At the RPBE level, interfacial Mo in the Ir(111)/Ta-TaN(0001) coincidence interface (Ta-terminated TaN, WC structure type) (one solute atom per 1.02 nm², matched at 16:13 surface cells, rotated by 13.9°, TaN strained by 2.7% and 2.7%) (remark: not checked against measurements; an idealized interface, with no sites tried inside the TaN) shows a minimum segregation energy over all sites, relative to a substitutional site in bulk Ir (negative if bound) of 0.13 eV. At the DFT-r2SCAN level, titanium impurity at the CSL Σ9 (221)[1-10] symmetric tilt boundary in fcc iridium (substituting for Ir 2.4 Å from the boundary plane, one solute atom per 0.89 nm²) (remark: this method missed its lab check) shows a ΔE_seg (bulk Ir substitutional reference, negative = exothermic segregation) of 0.29 eV. At the DFT-PBEsol level, Ru at the coincidence interface of Ir(111) with N-terminated wurtzite AlN(000-1) (one solute atom per 0.77 nm², matched at 4:3 surface cells, rotated by 30°, AlN strained by 1% and 1%) (remark: not checked against measurements; an idealized interface, with no sites tried inside the AlN) shows a minimum segregation energy over all sites, relative to a substitutional site in bulk Ir (negative if bound) of 0.04 eV. At the DFT-r2SCAN level, interfacial Cu in the Ir(111)/Al2O3(0001) coincidence interface (alpha polymorph of Al2O3, Al-terminated) (one solute atom per 0.77 nm², matched at 3:1 surface cells, rotated by 30°, Al2O3 strained by -1.1% and -1.1%) (remark: not checked against measurements; an idealized interface, with no sites tried inside the Al2O3; the cell's two interfaces act on each other across the thin layer) shows a minimum segregation energy over all sites, relative to a substitutional site in bulk Ir (negative if bound) of -0.42 eV.